Within DFT-LDA, Cs2YSbTe4 (P2/m, monoclinic) is found to have a theoretical smallest direct gap of 1.276 eV.
Within HSE06 hybrid DFT, IrSb3 (Im-3) (-2.4% biaxial strain in the (111) plane) is found to have a theoretical smallest direct gap of 0.744 eV.